Computed values

Boltzmann equation in PET-MAD, on a structure that the potential relaxed and DFT didn't gives CdPtO3 (cadmium platinum oxide) [Cmcm] (temperature: 300) a share of the lattice thermal conductivity that is tunnelling between modes at 300 K by the Boltzmann equation in a learned potential of 1.33 %, a share of the heat-carrying phonons' scattering that is by four-phonon collisions at 300 K by the Boltzmann equation in a learned potential of 9.1 %, a free path beyond which half of the heat is carried at 300 K by the Boltzmann equation in a learned potential of 20.0 nm, a lattice thermal conductivity along a at 300 K by the Boltzmann equation in a learned potential of 25.70 W/(m K), a lattice thermal conductivity along b at 300 K by the Boltzmann equation in a learned potential of 4.90 W/(m K) and a lattice thermal conductivity along c at 300 K by the Boltzmann equation in a learned potential of 13.14 W/(m K).
Boltzmann equation in PET-MAD, on a structure that the potential relaxed and DFT didn't gives CaCu3O4 [Pm-3n] (temperature: 300) a share of the lattice thermal conductivity that is tunnelling between modes at 300 K by the Boltzmann equation in a learned potential of 5.46 %, a share of the heat-carrying phonons' scattering that is by four-phonon collisions at 300 K by the Boltzmann equation in a learned potential of 4.5 %, a free path beyond which half of the heat is carried at 300 K by the Boltzmann equation in a learned potential of 30.6 nm, a lattice thermal conductivity along a at 300 K by the Boltzmann equation in a learned potential of 11.55 W/(m K), a lattice thermal conductivity along b at 300 K by the Boltzmann equation in a learned potential of 11.55 W/(m K) and a lattice thermal conductivity along c at 300 K by the Boltzmann equation in a learned potential of 11.55 W/(m K).
Boltzmann equation in PET-MAD, on a structure that the potential relaxed and DFT didn't gives CsTlZrTe3 (cesium thallium zirconium telluride) [P21/c] (temperature: 300) a share of the lattice thermal conductivity that is tunnelling between modes at 300 K by the Boltzmann equation in a learned potential of 30.43 %, a share of the heat-carrying phonons' scattering that is by four-phonon collisions at 300 K by the Boltzmann equation in a learned potential of 13.9 %, a free path beyond which half of the heat is carried at 300 K by the Boltzmann equation in a learned potential of 4.8 nm, a lattice thermal conductivity along a at 300 K by the Boltzmann equation in a learned potential of 0.20 W/(m K), a lattice thermal conductivity along b at 300 K by the Boltzmann equation in a learned potential of 0.15 W/(m K) and a lattice thermal conductivity along c at 300 K by the Boltzmann equation in a learned potential of 0.60 W/(m K).
Boltzmann equation in PET-MAD, on a structure that the potential relaxed and DFT didn't predicts that AuIrS2 (gold iridium sulfide) [R-3m] (temperature: 300) has a share of the lattice thermal conductivity that is tunnelling between modes at 300 K by the Boltzmann equation in a learned potential of 0.00 %, a share of the heat-carrying phonons' scattering that is by four-phonon collisions at 300 K by the Boltzmann equation in a learned potential of 16.0 %, a free path beyond which half of the heat is carried at 300 K by the Boltzmann equation in a learned potential of 119.4 nm, a lattice thermal conductivity along a at 300 K by the Boltzmann equation in a learned potential of 30.87 W/(m K), a lattice thermal conductivity along b at 300 K by the Boltzmann equation in a learned potential of 30.87 W/(m K) and a lattice thermal conductivity along c at 300 K by the Boltzmann equation in a learned potential of 37.41 W/(m K).
Boltzmann equation in PET-MAD, on a structure that the potential relaxed and DFT didn't gives CuGa2AsSe2 [I-4m2] (temperature: 300) a share of the lattice thermal conductivity that is tunnelling between modes at 300 K by the Boltzmann equation in a learned potential of 1.12 %, a share of the heat-carrying phonons' scattering that is by four-phonon collisions at 300 K by the Boltzmann equation in a learned potential of 14.4 %, a free path beyond which half of the heat is carried at 300 K by the Boltzmann equation in a learned potential of 120.6 nm, a lattice thermal conductivity along a at 300 K by the Boltzmann equation in a learned potential of 9.58 W/(m K), a lattice thermal conductivity along b at 300 K by the Boltzmann equation in a learned potential of 9.58 W/(m K) and a lattice thermal conductivity along c at 300 K by the Boltzmann equation in a learned potential of 6.30 W/(m K).
Boltzmann equation in PET-MAD, on a structure that the potential relaxed and DFT didn't gives Mg2BN2Cl [P-6m2] (temperature: 300) a share of the lattice thermal conductivity that is tunnelling between modes at 300 K by the Boltzmann equation in a learned potential of 1.86 %, a share of the heat-carrying phonons' scattering that is by four-phonon collisions at 300 K by the Boltzmann equation in a learned potential of 20.1 %, a free path beyond which half of the heat is carried at 300 K by the Boltzmann equation in a learned potential of 12.9 nm, a lattice thermal conductivity along a at 300 K by the Boltzmann equation in a learned potential of 13.21 W/(m K), a lattice thermal conductivity along b at 300 K by the Boltzmann equation in a learned potential of 13.21 W/(m K) and a lattice thermal conductivity along c at 300 K by the Boltzmann equation in a learned potential of 7.04 W/(m K).
Boltzmann equation in PET-MAD, on a structure that the potential relaxed and DFT didn't predicts that Be9S10 (beryllium sulfide) [C2] (temperature: 300) has a share of the lattice thermal conductivity that is tunnelling between modes at 300 K by the Boltzmann equation in a learned potential of 0.62 %, a share of the heat-carrying phonons' scattering that is by four-phonon collisions at 300 K by the Boltzmann equation in a learned potential of 4.8 %, a free path beyond which half of the heat is carried at 300 K by the Boltzmann equation in a learned potential of 119.3 nm, a lattice thermal conductivity along a at 300 K by the Boltzmann equation in a learned potential of 67.54 W/(m K), a lattice thermal conductivity along b at 300 K by the Boltzmann equation in a learned potential of 69.99 W/(m K) and a lattice thermal conductivity along c at 300 K by the Boltzmann equation in a learned potential of 38.57 W/(m K).
Boltzmann equation in PET-MAD, on a structure that the potential relaxed and DFT didn't gives Ca2SnO4 (calcium tin oxide) [P-62m] (temperature: 300) a share of the lattice thermal conductivity that is tunnelling between modes at 300 K by the Boltzmann equation in a learned potential of 17.02 %, a share of the heat-carrying phonons' scattering that is by four-phonon collisions at 300 K by the Boltzmann equation in a learned potential of 11.7 %, a free path beyond which half of the heat is carried at 300 K by the Boltzmann equation in a learned potential of 9.0 nm, a lattice thermal conductivity along a at 300 K by the Boltzmann equation in a learned potential of 2.33 W/(m K), a lattice thermal conductivity along b at 300 K by the Boltzmann equation in a learned potential of 2.33 W/(m K) and a lattice thermal conductivity along c at 300 K by the Boltzmann equation in a learned potential of 7.30 W/(m K).
Boltzmann equation in PET-MAD, on a structure that the potential relaxed and DFT didn't predicts that CsZnAuTe2 (cesium zinc gold telluride) [Cmme] (temperature: 300) has a share of the lattice thermal conductivity that is tunnelling between modes at 300 K by the Boltzmann equation in a learned potential of 16.89 %, a share of the heat-carrying phonons' scattering that is by four-phonon collisions at 300 K by the Boltzmann equation in a learned potential of 23.6 %, a free path beyond which half of the heat is carried at 300 K by the Boltzmann equation in a learned potential of 7.2 nm, a lattice thermal conductivity along a at 300 K by the Boltzmann equation in a learned potential of 0.48 W/(m K), a lattice thermal conductivity along b at 300 K by the Boltzmann equation in a learned potential of 0.25 W/(m K) and a lattice thermal conductivity along c at 300 K by the Boltzmann equation in a learned potential of 0.56 W/(m K).
Boltzmann equation in PET-OMat, on a structure that the potential relaxed and DFT didn't predicts that NiGeO3 [Pnma] (temperature: 300) has a share of the lattice thermal conductivity that is tunnelling between modes at 300 K by the Boltzmann equation in a learned potential of 2.02 %, a share of the heat-carrying phonons' scattering that is by four-phonon collisions at 300 K by the Boltzmann equation in a learned potential of 4.6 %, a free path beyond which half of the heat is carried at 300 K by the Boltzmann equation in a learned potential of 49.5 nm, a lattice thermal conductivity along a at 300 K by the Boltzmann equation in a learned potential of 14.11 W/(m K), a lattice thermal conductivity along b at 300 K by the Boltzmann equation in a learned potential of 25.68 W/(m K) and a lattice thermal conductivity along c at 300 K by the Boltzmann equation in a learned potential of 8.08 W/(m K).
Boltzmann equation in PET-MAD, on a structure that the potential relaxed and DFT didn't gives LaCuO2 (lanthanum copper oxide) [R-3m] (temperature: 300, grain: 50) a share of the lattice thermal conductivity that is tunnelling between modes at 300 K by the Boltzmann equation in a learned potential of 0.83 %, a share of the heat-carrying phonons' scattering that is by four-phonon collisions at 300 K by the Boltzmann equation in a learned potential of 18.7 %, a free path beyond which half of the heat is carried at 300 K by the Boltzmann equation in a learned potential of 179.3 nm, a lattice thermal conductivity along a at 300 K by the Boltzmann equation in a learned potential of 14.17 W/(m K), a lattice thermal conductivity along b at 300 K by the Boltzmann equation in a learned potential of 14.17 W/(m K) and a lattice thermal conductivity along c at 300 K by the Boltzmann equation in a learned potential of 16.30 W/(m K).
Boltzmann equation in PET-MAD, on a structure that the potential relaxed and DFT didn't predicts that AlIrMo3O8 [P63mc] (temperature: 300) has a share of the lattice thermal conductivity that is tunnelling between modes at 300 K by the Boltzmann equation in a learned potential of 1.44 %, a share of the heat-carrying phonons' scattering that is by four-phonon collisions at 300 K by the Boltzmann equation in a learned potential of 3.5 %, a free path beyond which half of the heat is carried at 300 K by the Boltzmann equation in a learned potential of 116.0 nm, a lattice thermal conductivity along a at 300 K by the Boltzmann equation in a learned potential of 19.32 W/(m K), a lattice thermal conductivity along b at 300 K by the Boltzmann equation in a learned potential of 19.32 W/(m K) and a lattice thermal conductivity along c at 300 K by the Boltzmann equation in a learned potential of 13.67 W/(m K).
Boltzmann equation in PET-MAD, on a structure that the potential relaxed and DFT didn't gives Ba2MgTe3 [Pnma] (temperature: 300) a share of the lattice thermal conductivity that is tunnelling between modes at 300 K by the Boltzmann equation in a learned potential of 12.08 %, a share of the heat-carrying phonons' scattering that is by four-phonon collisions at 300 K by the Boltzmann equation in a learned potential of 10.7 %, a free path beyond which half of the heat is carried at 300 K by the Boltzmann equation in a learned potential of 15.2 nm, a lattice thermal conductivity along a at 300 K by the Boltzmann equation in a learned potential of 1.02 W/(m K), a lattice thermal conductivity along b at 300 K by the Boltzmann equation in a learned potential of 1.48 W/(m K) and a lattice thermal conductivity along c at 300 K by the Boltzmann equation in a learned potential of 0.78 W/(m K).
Boltzmann equation in PET-MAD, on a structure that the potential relaxed and DFT didn't predicts that LiAl2AsS2 [I-4m2] (temperature: 300) has a share of the lattice thermal conductivity that is tunnelling between modes at 300 K by the Boltzmann equation in a learned potential of 0.26 %, a share of the heat-carrying phonons' scattering that is by four-phonon collisions at 300 K by the Boltzmann equation in a learned potential of 10.0 %, a free path beyond which half of the heat is carried at 300 K by the Boltzmann equation in a learned potential of 201.9 nm, a lattice thermal conductivity along a at 300 K by the Boltzmann equation in a learned potential of 47.61 W/(m K), a lattice thermal conductivity along b at 300 K by the Boltzmann equation in a learned potential of 47.61 W/(m K) and a lattice thermal conductivity along c at 300 K by the Boltzmann equation in a learned potential of 14.06 W/(m K).
Boltzmann equation in PET-MAD, on a structure that the potential relaxed and DFT didn't gives CuBeO2 (copper beryllium oxide) [P42/mmc] (temperature: 300) a share of the lattice thermal conductivity that is tunnelling between modes at 300 K by the Boltzmann equation in a learned potential of 0.81 %, a share of the heat-carrying phonons' scattering that is by four-phonon collisions at 300 K by the Boltzmann equation in a learned potential of 5.4 %, a free path beyond which half of the heat is carried at 300 K by the Boltzmann equation in a learned potential of 80.2 nm, a lattice thermal conductivity along a at 300 K by the Boltzmann equation in a learned potential of 56.01 W/(m K), a lattice thermal conductivity along b at 300 K by the Boltzmann equation in a learned potential of 56.01 W/(m K) and a lattice thermal conductivity along c at 300 K by the Boltzmann equation in a learned potential of 38.07 W/(m K).
Boltzmann equation in PET-MAD, on a structure that the potential relaxed and DFT didn't gives ReAlGe (rhenium aluminum germanide) [I4mm] (temperature: 300) a share of the lattice thermal conductivity that is tunnelling between modes at 300 K by the Boltzmann equation in a learned potential of 0.25 %, a share of the heat-carrying phonons' scattering that is by four-phonon collisions at 300 K by the Boltzmann equation in a learned potential of 4.6 %, a free path beyond which half of the heat is carried at 300 K by the Boltzmann equation in a learned potential of 55.6 nm, a lattice thermal conductivity along a at 300 K by the Boltzmann equation in a learned potential of 20.10 W/(m K), a lattice thermal conductivity along b at 300 K by the Boltzmann equation in a learned potential of 20.10 W/(m K) and a lattice thermal conductivity along c at 300 K by the Boltzmann equation in a learned potential of 20.49 W/(m K).
Boltzmann equation in PET-MAD, on a structure that the potential relaxed and DFT didn't gives TiTaIr2GeAs [P-4m2] (temperature: 300) a share of the lattice thermal conductivity that is tunnelling between modes at 300 K by the Boltzmann equation in a learned potential of 0.38 %, a share of the heat-carrying phonons' scattering that is by four-phonon collisions at 300 K by the Boltzmann equation in a learned potential of 3.8 %, a free path beyond which half of the heat is carried at 300 K by the Boltzmann equation in a learned potential of 59.8 nm, a lattice thermal conductivity along a at 300 K by the Boltzmann equation in a learned potential of 17.41 W/(m K), a lattice thermal conductivity along b at 300 K by the Boltzmann equation in a learned potential of 17.41 W/(m K) and a lattice thermal conductivity along c at 300 K by the Boltzmann equation in a learned potential of 12.67 W/(m K).
Boltzmann equation in PET-MAD, on a structure that the potential relaxed and DFT didn't gives NbV3P4O20 [I4] (temperature: 300) a share of the lattice thermal conductivity that is tunnelling between modes at 300 K by the Boltzmann equation in a learned potential of 7.33 %, a share of the heat-carrying phonons' scattering that is by four-phonon collisions at 300 K by the Boltzmann equation in a learned potential of 7.4 %, a free path beyond which half of the heat is carried at 300 K by the Boltzmann equation in a learned potential of 47.6 nm, a lattice thermal conductivity along a at 300 K by the Boltzmann equation in a learned potential of 8.86 W/(m K), a lattice thermal conductivity along b at 300 K by the Boltzmann equation in a learned potential of 8.86 W/(m K) and a lattice thermal conductivity along c at 300 K by the Boltzmann equation in a learned potential of 2.80 W/(m K).
Boltzmann equation in PET-MAD, on a structure that the potential relaxed and DFT didn't predicts that LiAgIn2Te4 [I-4] (temperature: 300) has a share of the lattice thermal conductivity that is tunnelling between modes at 300 K by the Boltzmann equation in a learned potential of 1.86 %, a share of the heat-carrying phonons' scattering that is by four-phonon collisions at 300 K by the Boltzmann equation in a learned potential of 28.4 %, a free path beyond which half of the heat is carried at 300 K by the Boltzmann equation in a learned potential of 107.5 nm, a lattice thermal conductivity along a at 300 K by the Boltzmann equation in a learned potential of 2.76 W/(m K), a lattice thermal conductivity along b at 300 K by the Boltzmann equation in a learned potential of 2.76 W/(m K) and a lattice thermal conductivity along c at 300 K by the Boltzmann equation in a learned potential of 2.71 W/(m K).
Boltzmann equation in PET-MAD, on a structure that the potential relaxed and DFT didn't gives ZnGa2ZrN4 (zinc gallium zirconium nitride) [I-42m] (temperature: 300) a share of the lattice thermal conductivity that is tunnelling between modes at 300 K by the Boltzmann equation in a learned potential of 0.35 %, a share of the heat-carrying phonons' scattering that is by four-phonon collisions at 300 K by the Boltzmann equation in a learned potential of 3.8 %, a free path beyond which half of the heat is carried at 300 K by the Boltzmann equation in a learned potential of 143.2 nm, a lattice thermal conductivity along a at 300 K by the Boltzmann equation in a learned potential of 62.43 W/(m K), a lattice thermal conductivity along b at 300 K by the Boltzmann equation in a learned potential of 62.43 W/(m K) and a lattice thermal conductivity along c at 300 K by the Boltzmann equation in a learned potential of 58.63 W/(m K).
Boltzmann equation in PET-MAD, on a structure that the potential relaxed and DFT didn't predicts that BeSO4 [I-4] (temperature: 300) has a share of the lattice thermal conductivity that is tunnelling between modes at 300 K by the Boltzmann equation in a learned potential of 0.91 %, a share of the heat-carrying phonons' scattering that is by four-phonon collisions at 300 K by the Boltzmann equation in a learned potential of 20.6 %, a free path beyond which half of the heat is carried at 300 K by the Boltzmann equation in a learned potential of 23.3 nm, a lattice thermal conductivity along a at 300 K by the Boltzmann equation in a learned potential of 16.90 W/(m K), a lattice thermal conductivity along b at 300 K by the Boltzmann equation in a learned potential of 16.90 W/(m K) and a lattice thermal conductivity along c at 300 K by the Boltzmann equation in a learned potential of 14.05 W/(m K).
Boltzmann equation in PET-OMat, on a structure that the potential relaxed and DFT didn't predicts that Tb4Ga2O9 [P21/c] (temperature: 300) has a share of the lattice thermal conductivity that is tunnelling between modes at 300 K by the Boltzmann equation in a learned potential of 27.00 %, a share of the heat-carrying phonons' scattering that is by four-phonon collisions at 300 K by the Boltzmann equation in a learned potential of 8.0 %, a free path beyond which half of the heat is carried at 300 K by the Boltzmann equation in a learned potential of 33.8 nm, a lattice thermal conductivity along a at 300 K by the Boltzmann equation in a learned potential of 2.15 W/(m K), a lattice thermal conductivity along b at 300 K by the Boltzmann equation in a learned potential of 1.54 W/(m K) and a lattice thermal conductivity along c at 300 K by the Boltzmann equation in a learned potential of 2.07 W/(m K).
Boltzmann equation in PET-MAD, on a structure that the potential relaxed and DFT didn't predicts that HgCdTe2 (mercury cadmium telluride) [P-4m2] (temperature: 300) has a share of the lattice thermal conductivity that is tunnelling between modes at 300 K by the Boltzmann equation in a learned potential of 5.42 %, a share of the heat-carrying phonons' scattering that is by four-phonon collisions at 300 K by the Boltzmann equation in a learned potential of 43.5 %, a free path beyond which half of the heat is carried at 300 K by the Boltzmann equation in a learned potential of 24.6 nm, a lattice thermal conductivity along a at 300 K by the Boltzmann equation in a learned potential of 1.24 W/(m K), a lattice thermal conductivity along b at 300 K by the Boltzmann equation in a learned potential of 1.24 W/(m K) and a lattice thermal conductivity along c at 300 K by the Boltzmann equation in a learned potential of 1.02 W/(m K).
Boltzmann equation in PET-MAD, on a structure that the potential relaxed and DFT didn't gives PtSn2O6 (platinum tin oxide) [P42/mnm] (temperature: 300) a share of the lattice thermal conductivity that is tunnelling between modes at 300 K by the Boltzmann equation in a learned potential of 1.59 %, a share of the heat-carrying phonons' scattering that is by four-phonon collisions at 300 K by the Boltzmann equation in a learned potential of 10.9 %, a free path beyond which half of the heat is carried at 300 K by the Boltzmann equation in a learned potential of 62.6 nm, a lattice thermal conductivity along a at 300 K by the Boltzmann equation in a learned potential of 22.34 W/(m K), a lattice thermal conductivity along b at 300 K by the Boltzmann equation in a learned potential of 22.34 W/(m K) and a lattice thermal conductivity along c at 300 K by the Boltzmann equation in a learned potential of 29.80 W/(m K).
Boltzmann equation in PET-MAD, on a structure that the potential relaxed and DFT didn't gives SrY3BiSi3O13 [P21] (temperature: 300) a share of the lattice thermal conductivity that is tunnelling between modes at 300 K by the Boltzmann equation in a learned potential of 60.12 %, a share of the heat-carrying phonons' scattering that is by four-phonon collisions at 300 K by the Boltzmann equation in a learned potential of 9.9 %, a free path beyond which half of the heat is carried at 300 K by the Boltzmann equation in a learned potential of 2.1 nm, a lattice thermal conductivity along a at 300 K by the Boltzmann equation in a learned potential of 1.04 W/(m K), a lattice thermal conductivity along b at 300 K by the Boltzmann equation in a learned potential of 1.01 W/(m K) and a lattice thermal conductivity along c at 300 K by the Boltzmann equation in a learned potential of 1.08 W/(m K).
Boltzmann equation in PET-MAD, on a structure that the potential relaxed and DFT didn't gives HfW3O8 (hafnium tungsten oxide) [P3m1] (temperature: 300) a share of the lattice thermal conductivity that is tunnelling between modes at 300 K by the Boltzmann equation in a learned potential of 1.25 %, a share of the heat-carrying phonons' scattering that is by four-phonon collisions at 300 K by the Boltzmann equation in a learned potential of 2.7 %, a free path beyond which half of the heat is carried at 300 K by the Boltzmann equation in a learned potential of 80.3 nm, a lattice thermal conductivity along a at 300 K by the Boltzmann equation in a learned potential of 15.97 W/(m K), a lattice thermal conductivity along b at 300 K by the Boltzmann equation in a learned potential of 15.97 W/(m K) and a lattice thermal conductivity along c at 300 K by the Boltzmann equation in a learned potential of 11.30 W/(m K).
Boltzmann equation in PET-MAD, on a structure that the potential relaxed and DFT didn't gives Be2TeSe [P-4m2] (temperature: 300) a share of the lattice thermal conductivity that is tunnelling between modes at 300 K by the Boltzmann equation in a learned potential of 0.40 %, a share of the heat-carrying phonons' scattering that is by four-phonon collisions at 300 K by the Boltzmann equation in a learned potential of 6.6 %, a free path beyond which half of the heat is carried at 300 K by the Boltzmann equation in a learned potential of 126.6 nm, a lattice thermal conductivity along a at 300 K by the Boltzmann equation in a learned potential of 44.28 W/(m K), a lattice thermal conductivity along b at 300 K by the Boltzmann equation in a learned potential of 44.28 W/(m K) and a lattice thermal conductivity along c at 300 K by the Boltzmann equation in a learned potential of 23.04 W/(m K).
Boltzmann equation in PET-MAD, on a structure that the potential relaxed and DFT didn't gives Rb3ScTe3 (rubidium scandium telluride) [C2/m] (temperature: 300) a share of the lattice thermal conductivity that is tunnelling between modes at 300 K by the Boltzmann equation in a learned potential of 32.06 %, a share of the heat-carrying phonons' scattering that is by four-phonon collisions at 300 K by the Boltzmann equation in a learned potential of 18.9 %, a free path beyond which half of the heat is carried at 300 K by the Boltzmann equation in a learned potential of 8.6 nm, a lattice thermal conductivity along a at 300 K by the Boltzmann equation in a learned potential of 0.27 W/(m K), a lattice thermal conductivity along b at 300 K by the Boltzmann equation in a learned potential of 0.30 W/(m K) and a lattice thermal conductivity along c at 300 K by the Boltzmann equation in a learned potential of 0.32 W/(m K).
Boltzmann equation in PET-MAD, on a structure that the potential relaxed and DFT didn't predicts that Mg2HgCdS4 [Amm2] (temperature: 300) has a share of the lattice thermal conductivity that is tunnelling between modes at 300 K by the Boltzmann equation in a learned potential of 3.47 %, a share of the heat-carrying phonons' scattering that is by four-phonon collisions at 300 K by the Boltzmann equation in a learned potential of 14.8 %, a free path beyond which half of the heat is carried at 300 K by the Boltzmann equation in a learned potential of 14.9 nm, a lattice thermal conductivity along a at 300 K by the Boltzmann equation in a learned potential of 4.88 W/(m K), a lattice thermal conductivity along b at 300 K by the Boltzmann equation in a learned potential of 4.32 W/(m K) and a lattice thermal conductivity along c at 300 K by the Boltzmann equation in a learned potential of 2.58 W/(m K).
Boltzmann equation in PET-MAD, on a structure that the potential relaxed and DFT didn't gives CaNb2O4 [Pbcm] (temperature: 300) a share of the lattice thermal conductivity that is tunnelling between modes at 300 K by the Boltzmann equation in a learned potential of 1.68 %, a share of the heat-carrying phonons' scattering that is by four-phonon collisions at 300 K by the Boltzmann equation in a learned potential of 4.4 %, a free path beyond which half of the heat is carried at 300 K by the Boltzmann equation in a learned potential of 49.7 nm, a lattice thermal conductivity along a at 300 K by the Boltzmann equation in a learned potential of 17.86 W/(m K), a lattice thermal conductivity along b at 300 K by the Boltzmann equation in a learned potential of 22.13 W/(m K) and a lattice thermal conductivity along c at 300 K by the Boltzmann equation in a learned potential of 6.84 W/(m K).
Boltzmann equation in PET-MAD, on a structure that the potential relaxed and DFT didn't predicts that BaLa2ThB4O12 [P-1] (temperature: 300) has a share of the lattice thermal conductivity that is tunnelling between modes at 300 K by the Boltzmann equation in a learned potential of 40.55 %, a share of the heat-carrying phonons' scattering that is by four-phonon collisions at 300 K by the Boltzmann equation in a learned potential of 17.5 %, a free path beyond which half of the heat is carried at 300 K by the Boltzmann equation in a learned potential of 5.7 nm, a lattice thermal conductivity along a at 300 K by the Boltzmann equation in a learned potential of 1.31 W/(m K), a lattice thermal conductivity along b at 300 K by the Boltzmann equation in a learned potential of 1.10 W/(m K) and a lattice thermal conductivity along c at 300 K by the Boltzmann equation in a learned potential of 1.10 W/(m K).
Boltzmann equation in PET-MAD, on a structure that the potential relaxed and DFT didn't gives ZrNiGe (zirconium nickel germanide) [F-43m] (temperature: 300) a share of the lattice thermal conductivity that is tunnelling between modes at 300 K by the Boltzmann equation in a learned potential of 0.72 %, a share of the heat-carrying phonons' scattering that is by four-phonon collisions at 300 K by the Boltzmann equation in a learned potential of 3.1 %, a free path beyond which half of the heat is carried at 300 K by the Boltzmann equation in a learned potential of 30.4 nm, a lattice thermal conductivity along a at 300 K by the Boltzmann equation in a learned potential of 15.06 W/(m K), a lattice thermal conductivity along b at 300 K by the Boltzmann equation in a learned potential of 15.06 W/(m K) and a lattice thermal conductivity along c at 300 K by the Boltzmann equation in a learned potential of 15.06 W/(m K).